{"compound": "Be2PN3", "space_group": "Cmc21", "method": "r²SCAN", "largest coupling of a longitudinal thickness vibration [%]": 0.1, "largest longitudinal piezoelectric strain coefficient [pC/N]": 0.4, "largest longitudinal piezoelectric stress coefficient [C/m²]": 0.15, "largest transverse coefficient e31,f of a clamped film [C/m²]": 0.21, "largest longitudinal piezoelectric voltage coefficient [mV m/N]": 5.3, "largest harvesting figure e31,f²/ε [GPa]": 0.6}